[DFT (r2SCAN)] LiTlCl2 (Cmcm), -1.5% biaxial strain in the (010) plane: longest distance from Tl to its first shell of neighbours = 3.273 Å, strain normal to the (010) plane = 1.588 %
[DFT (r2SCAN)] orthorhombic TlKSeS (Ima2), +2.25% uniaxial strain along [010]: longest distance from Tl to its first shell of neighbours = 2.689 Å, mean transverse strain = -0.373 %
[DFT (r2SCAN)] monoclinic TlKRb₂I₄ (P2/m), -2.4% uniaxial strain along [100]: longest distance from Tl to its first shell of neighbours = 3.563 Å, mean transverse strain = 0.884 %
[r²SCAN+rVV10] triclinic Tl₂Au₂I₃Br₅ (P1): longest distance from Tl to its first shell of neighbours = 4.296 Å